{"compound": "2H-WSe₂", "system": "vacancy-oxygen pair (Vac_W–O_Se), 2H polytype, at the measured lattice, charge -3, Cs symmetry", "method": "hybrid DFT (HSE06)", "average O–W bond length over 2 bonds to the defect O [Å]": 1.939}